formula & system & functional & remark & result \\
\hline
reconstructed hydroxylated tetragonal SrTiO3(001), SrO-terminated, with OH bridging two Sr and lattice OH, after replacing 3.3 OH per nm² by F & reaction OH(surface) + 1/2 F2(g) → F(surface) + 1/2 O2(g) + 1/2 H2(g), cell area 1.21 nm² & rev-vdW-DF2//r²SCAN+rVV10 & not checked against measurements & mean reaction energy (from zero up to this coverage) -1.02 eV \\
O-adsorbed Ir(100) (θ = 27.2 O/nm², initially adsorbate-free surface) & reaction O(g) → O(surface), cell area 1.18 nm² & r²SCAN+rVV10 & this method missed its lab check; a rebuilt layer, which a real surface needn't reach & mean reaction energy (from zero up to this coverage) -4.20 eV \\
F-exchanged Ge(100)-(2×1):Cl (one Cl per dimer atom) with 1.6 Cl per nm² converted to F & reaction Cl(surface) + HF(g) → F(surface) + HCl(g), cell area 1.28 nm² & rev-vdW-DF2//r²SCAN+rVV10 & r2SCAN+rVV10 missed its lab check on metals & mean reaction energy (from zero up to this coverage) 0.38 eV; mean reaction energy (from 0.8 per nm² up to this coverage) 0.36 eV \\
I-adsorbed Si(100) (θ = 5.1 I/nm², clean starting surface: p(2×2), buckled dimers) & reaction 1/2 I2(g) → I(surface), cell area 1.18 nm² & RPBE//r²SCAN+rVV10 & r2SCAN+rVV10 missed its lab check on metals & mean reaction energy (from zero up to this coverage) -1.42 eV; mean reaction energy (from 3.4 per nm² up to this coverage) -1.24 eV \\
N-adsorbed Al(100) (θ = 6.3 N/nm², initially adsorbate-free surface) & reaction 1/2 N2(g) → N(surface), cell area 1.27 nm² & RPBE//r²SCAN+rVV10 & r2SCAN+rVV10 missed its lab check; a rebuilt layer, which a real surface needn't reach & mean reaction energy (from zero up to this coverage) -1.33 eV; mean reaction energy (from 3.1 per nm² up to this coverage) -1.59 eV \\
rearranged form of fluorinated α-Al2O3(1-102), with terminal F and bridging F, after replacing 3.3 O per nm² by 2 F each & reaction O(surface) + F2(g) → 2 F(surface) + 1/2 O2(g), cell area 1.22 nm² & RPBE//r²SCAN+rVV10 & not checked against measurements; a rebuilt layer, which a real surface needn't reach & mean reaction energy (from zero up to this coverage) -4.28 eV \\
GaN(0001) with three F for every four top Ga atoms, after adsorption of 7.6 HF per nm² & reaction HF(g) → HF(surface, split or whole), cell area 1.05 nm² & RPBE//r²SCAN+rVV10 & not checked against measurements; a rebuilt layer, which a real surface needn't reach; the polar slab has an unscreened field & mean reaction energy (from zero up to this coverage) -0.84 eV; mean reaction energy (from 5.7 per nm² up to this coverage) -1.14 eV \\
O-covered InP(110) at a coverage of 8.2 O atoms/nm², starting from the clean surface & reaction 1/2 O2(g) → O(surface), cell area 1.47 nm² & RPBE//r²SCAN+rVV10 & r2SCAN+rVV10 missed its lab check on metals; a rebuilt layer, which a real surface needn't reach & mean reaction energy (from zero up to this coverage) -2.65 eV; mean reaction energy (from 4.1 per nm² up to this coverage) -2.72 eV \\